DFT results

Within r2SCAN+D3(BJ), CuAl2Se4 in I-42m (remark: doubtful: it includes the strain energy of another functional's geometry) is found to have a ΔH_f of -0.73 eV atom⁻¹.